Au1 Ba1 La1 S2 Se1 (Cmcm), barium monovacancy (V_{Ba}), in the growth that favours it most / r2SCAN+rVV10 with HSE06 band edges / defect formation energy E^f for a mid-gap Fermi level: 0.46 eV